DFT results

Formula & Symmetry & Theory & Remark & Highest magnetic moment on any atom [μB] & Magnetisation μ0M [T] & Absolute value of the spin polarization at EF [%] & Energy of the lowest non-ferromagnetic order relative to the ferromagnetic state [meV per magnetic atom] \\
\hline
tetragonal YNiBiO & P4/nmm & DFT (r2SCAN) & the magnetic order is undecided & 0.53 & 0.10 & 35 & 1 \\